DFT results

Task: estimate the transition-state theory on HSE06-D3(BJ)//r²SCAN+rVV10 with a ωB97M-V cluster correction result for the reaction O-H* + GaCl3 → O-GaCl2* + HCl (first ligand exchange) on (101) surface of α-cristobalite SiO2 with 4.9 Q³ silanols per nm² (1.63 nm² cell) (remark: r2SCAN+rVV10 missed its lab check on barriers).
Answer: log10 of the pseudo-first-order rate constant (s⁻¹) for reaction of a free site with the gas at 1 Torr and 400 °C 4.1, log_10 k(100 °C) for barrier crossing by the adsorbed reactant (k in s⁻¹) 1.8, log_10 k(200 °C) for barrier crossing by the adsorbed reactant (k in s⁻¹) 4.0, log_10 k(300 °C) for barrier crossing by the adsorbed reactant (k in s⁻¹) 5.5 and log_10 k(400 °C) for barrier crossing by the adsorbed reactant (k in s⁻¹) 6.5

Task: estimate the transition-state theory on HSE06-D3(BJ)//r²SCAN+rVV10 result for the reaction Si3H8(g) → Si3H7* + H* (dissociative adsorption) at neighbouring atoms of two dimers in one row (bare Si and bare Si) on otherwise H-covered Si(001)-2×1 (2.36 nm² cell) (remark: r2SCAN+rVV10 missed its lab check on barriers).
Answer: log10 of the gas-surface reaction rate in s⁻¹ per free site at a reactant gas pressure of 1 Torr and 600 °C 3.9, log10 of the gas-surface reaction rate in s⁻¹ per free site at a reactant gas pressure of 1 Torr and 800 °C 3.3, log10 of the gas-surface reaction rate in s⁻¹ per free site at a reactant gas pressure of 1 Torr and 1000 °C 2.9, base-10 logarithm of the rate constant (s⁻¹) at 400 °C, with the adsorbed state as the initial state 11.1, base-10 logarithm of the rate constant (s⁻¹) at 600 °C, with the adsorbed state as the initial state 11.4 and base-10 logarithm of the rate constant (s⁻¹) at 800 °C, with the adsorbed state as the initial state 11.6